Simulation summary

H in the symmetric tilt Σ3(111)/[1-10] GB of fcc Cu (Γ = 1/0.66 atoms/nm²) was studied in DFT-PBEsol (remark: the same calculation in r2SCAN missed its lab check), where its ΔE<sub>seg</sub> for the lowest-energy segregation site, bulk Cu interstitial reference (negative = attractive) equals -0.01 eV.

nitrogen at the coincidence-lattice interface of copper (111) with the tantalum-terminated (0001) face of WC-type TaN (area per solute 0.66 nm², supercell with 4:3 surface cells, rotation angle 30°, in-plane strains in TaN of -0.6% and -0.6%) was studied in RPBE (remark: not checked against measurements; an idealized interface, with no sites tried inside the TaN), where its ΔE<sub>seg</sub> for the lowest-energy segregation site, bulk Cu interstitial reference (negative = attractive) equals -2.75 eV.

Within DFT (r2SCAN), O-segregated Cu(001)/TiN(001) coincidence interface (solute on an Cu site 0.9 Å from the interface, one per 0.83 nm², 13:9 cell match, 33.7° rotation, TiN strain 1.5% and 1.5%) (remark: not checked against measurements; an idealized interface, with no sites tried inside the TiN; the solute relaxes over 1 Å off that site) is found to have a segregation energy with respect to the interstitial solute in bulk Cu (negative if bound) of -2.12 eV.